GeSiO<sub>4</sub> [Cc, #9] by DFT-r2SCAN → ΔE relative to the Cm ordered structure (75% unlike pairs) -3.455 meV per atom
Sn<sub>3</sub>Ge<sub>5</sub>Se<sub>8</sub> [Cm, #8], 25% unlike-species pairs, Cm ordering by sX-LDA (remark: doubtful: it includes the strain energy of another functional's geometry) → ΔE relative to the Cm ordered structure (75% unlike pairs) 3.806 meV per atom